First-principles data

Crystal, System, Method, Remark, Result
an adlayer of atomic Zn on W(110), 1.14 nm² cell, optB88-vdW//rev-vdW-DF2, not checked against measurements, "E_ads per adsorbate at 0.9 nm⁻² (average, negative = bound) -1.45 eV; E_ads per adsorbate at 14.1 nm⁻² (average, negative = bound) -1.78 eV; E_ads per adsorbate at 17.6 nm⁻² (average, negative = bound) -1.55 eV; E_ads per adsorbate at 18.4 nm⁻² (average, negative = bound) -1.52 eV"
nickel (111) surface with adsorbed CH3, 0.85 nm² cell, r2SCAN+rVV10//rev-vdW-DF2, "not checked against measurements; the surface itself rearranges; a forced packing, past saturation", "E_ads per adsorbate at 11.8 nm⁻² (average, negative = bound) -1.30 eV"
CH3 on Ti5Si3(0001) with mixed Si/Ti termination, 1.44 nm² cell, r2SCAN+rVV10//rev-vdW-DF2, "not checked against measurements; run without spin, with rev-vdW-DF2's change with spin added", "E_ads per adsorbate at 2.8 nm⁻² (average, negative = bound) -2.74 eV; E_ads per adsorbate at 4.2 nm⁻² (average, negative = bound) -2.35 eV; E_ads per adsorbate at 9.7 nm⁻² (average, negative = bound) -1.71 eV"
"C6H6(ads) layer on C49-TiSi2(021) (Si-term., a < c < b)", 1.9 nm² cell, RPBE//rev-vdW-DF2, "not checked against measurements; the surface itself rearranges; at best metastable in rev-vdW-DF2; a forced packing, past saturation", "E_ads per adsorbate at 3.2 nm⁻² (average, negative = bound) 0.76 eV"